{"compound": "Rh(111) on ZrO2(101) (tetragonal zirconia structure)", "method": "r²SCAN+rVV10", "remark": "this method failed a lab check: a work of adhesion's change between two substrates", "separation work [J/m²]": 1.56, "effective work of adhesion min(W_sep, 2γ_metal) [J/m²]": 1.56, "Young's contact angle [°]": 115}
{"compound": "I41/a SrWO4(112) on Pnma SrH2(100)", "method": "r²SCAN+rVV10 with HSE06 band edges", "VBO (SrWO4 relative to SrH2) [eV]": -2.64, "CBO (SrWO4 relative to SrH2) [eV]": -0.901}
{"compound": "Ti solute in Al at 450 K", "method": "r²SCAN", "misfit volume ΔV [Å³]": 0.867}
{"compound": "CaS(100)/MgAl2C2(0001) stack", "method": "r²SCAN+rVV10", "ideal work of separation (W_sep) [J/m²]": 0.658, "minimum interfacial distance [Å]": 2.50, "interface dipole [eV]": -0.897}
{"compound": "RuAl(110) contact on InP(110)", "method": "r²SCAN+rVV10 with HSE06 band edges", "remark": "this method failed a lab check: a barrier's change between two metals on one substrate", "ΦBn [eV]": 0.216, "ΦBp [eV]": 1.17}
{"compound": "NaI(110) covered by AlP(110)", "method": "r²SCAN+rVV10 with HSE06 band edges", "VBO (AlP relative to NaI) [eV]": 0.668, "CBO (AlP relative to NaI) [eV]": -1.54}
{"compound": "Zn3Ti on amorphous HfO2", "method": "r²SCAN with HSE06 band edges", "remark": "a learned potential made the glass; doubtful", "ΦBp [eV]": 4.15}
{"compound": "P42/mnm IrO2(100) on Fdd2 Ag2O3(010)", "method": "r²SCAN+rVV10 with HSE06 band edges", "remark": "this method failed a lab check: a barrier's change between two metals on one substrate", "ΦBn [eV]": 0.219, "ΦBp [eV]": 1.48}
{"compound": "SnO2(110) covered by SrTiO3(110)", "method": "r²SCAN+rVV10 with HSE06 band edges", "VBO (SrTiO3 relative to SnO2) [eV]": 0.927, "CBO (SrTiO3 relative to SnO2) [eV]": 1.41, "measured": "the interface of SnO2 with SrTiO3: valence band offset = 0.85 eV (SrTiO3's edge is the higher)"}
{"compound": "Zn0.625Cd0.375S0.5625Se0.4375/AlAs0.6875P0.3125 on GaAs(110)", "method": "HSE06+SOC", "VBO (Zn0.625Cd0.375S0.5625Se0.4375 relative to AlAs0.6875P0.3125) [eV]": -0.660, "calculated Eg(Zn0.625Cd0.375S0.5625Se0.4375) [eV]": 2.27, "calculated Eg(AlAs0.6875P0.3125) [eV]": 1.98}
{"compound": "rhombohedral Cd3 F8 K2", "space_group": "#166", "method": "r²SCAN", "cell volume per atom [A^3/atom]": 18}
{"compound": "CaAg(111) contact on Te2SO7(110)", "method": "r²SCAN+rVV10 with HSE06 band edges", "remark": "this method failed a lab check: a barrier's change between two metals on one substrate", "ΦBn [eV]": 2.20, "ΦBp [eV]": 2.63}
{"compound": "BaNiO3(10-10) covered by NiWO4(120)", "method": "r²SCAN+rVV10 with HSE06 band edges", "VBO (NiWO4 relative to BaNiO3) [eV]": 0.147, "CBO (NiWO4 relative to BaNiO3) [eV]": 0.837}
{"compound": "Ca3Au/Al2O3 interface", "method": "r²SCAN", "remark": "a learned potential made the glass", "vacuum work function of the separated metal slab [eV]": 2.76}
{"compound": "Pm-3m PrMg(110) on I4/mmm WSi2(001), fit 4", "method": "r²SCAN+rVV10", "ideal work of separation (W_sep) [J/m²]": 3.24, "minimum interfacial distance [Å]": 2.66, "contact potential difference (CPD) [eV]": -1.20}
{"compound": "Ba3V2O8(0001) covered by hexagonal GaN(11-20)", "method": "r²SCAN+rVV10 with HSE06 band edges", "VBO (GaN relative to Ba3V2O8) [eV]": 2.14, "CBO (GaN relative to Ba3V2O8) [eV]": -0.00529}
{"compound": "Pnma GdScO3(100) on I-42d CuInS2(110)", "method": "r²SCAN+rVV10 with HSE06 band edges", "remark": "4f levels left out", "VBO (GdScO3 relative to CuInS2) [eV]": -2.40, "CBO (GdScO3 relative to CuInS2) [eV]": 2.70}
{"compound": "Cu2ZnSiTe4(001) covered by hexagonal MoTe2(0001)", "method": "r²SCAN+rVV10 with HSE06 band edges", "VBO (MoTe2 relative to Cu2ZnSiTe4) [eV]": -0.748, "CBO (MoTe2 relative to Cu2ZnSiTe4) [eV]": -0.417}
{"compound": "hexagonal BN(0001)/tetragonal ZrO2(101) stack", "method": "r²SCAN+rVV10", "ideal work of separation (W_sep) [J/m²]": 0.633, "minimum interfacial distance [Å]": 1.51, "interface dipole [eV]": 0.0750}
{"compound": "Mo0.5W0.5S2/ZrS2 heterobilayer", "method": "r²SCAN+rVV10", "interlayer binding energy [meV/Å²]": 15.8, "d_int [Å]": 3.31, "interface dipole [eV]": -0.0686}
{"compound": "CaTiO3(100)/TiO2(100) (P4_2/mnm) stack", "method": "r²SCAN+rVV10", "ideal work of separation (W_sep) [J/m²]": 1.52, "minimum interfacial distance [Å]": 1.84, "interface dipole [eV]": -1.68}
{"compound": "SrCl2(111)/Mg2NF(100) stack", "method": "r²SCAN+rVV10", "ideal work of separation (W_sep) [J/m²]": 0.282, "minimum interfacial distance [Å]": 2.65, "interface dipole [eV]": 0.441}
{"compound": "W(110) on MgF2(100) (rutile structure)", "method": "r²SCAN+rVV10 with HSE06 band edges", "ΦBn [eV]": 2.81}
{"compound": "ZnGa2Te4(001)/Si(100) stack, lattice match 2", "method": "r²SCAN+rVV10", "minimum interfacial distance [Å]": 2.39, "interface dipole [eV]": -0.637}
{"compound": "CuGaS2(110) covered by LiCl(100)", "method": "r²SCAN+rVV10 with HSE06 band edges", "VBO (LiCl relative to CuGaS2) [eV]": -2.69, "CBO (LiCl relative to CuGaS2) [eV]": 3.02}
{"compound": "CaWO4(101)/KI(100) stack", "method": "r²SCAN+rVV10", "ideal work of separation (W_sep) [J/m²]": 0.520, "minimum interfacial distance [Å]": 2.66, "interface dipole [eV]": -0.623}
{"compound": "PtS2/MoSSe heterobilayer", "method": "r²SCAN+rVV10 with HSE06 band edges", "CBO (PtS2 relative to MoSSe) [eV]": -0.557}
{"compound": "Al(111)/Ga3PO7(11-20) stack", "method": "r²SCAN+rVV10", "minimum interfacial distance [Å]": 1.77}
{"compound": "Cu2CdIn2Se5", "space_group": "C2221", "system": "(011) surface", "method": "r²SCAN", "valence band maximum below the vacuum level [eV]": 5.2}
{"compound": "film of Cr(110) on K-terminated cubic perovskite-type KMgF3(001)", "method": "r²SCAN+rVV10", "remark": "this method failed a lab check: a work of adhesion's change between two substrates", "separation work [J/m²]": 0.370, "effective work of adhesion min(W_sep, 2γ_metal) [J/m²]": 0.373, "Young's contact angle [°]": 152}
{"compound": "BaSe(100) covered by Sr4P2O(001)", "method": "r²SCAN+rVV10 with HSE06 band edges", "VBO (Sr4P2O relative to BaSe) [eV]": 1.08, "CBO (Sr4P2O relative to BaSe) [eV]": 0.319}
{"compound": "HfSi2 on AlP(110)", "method": "r²SCAN with HSE06 band edges", "remark": "this method failed a lab check: a barrier's change between two contacts on one III–V crystal; this method failed a lab check: a barrier's change between two nitrides or other such compounds on Si or Ge", "ΦBn [eV]": 0.581, "ΦBp [eV]": 1.68}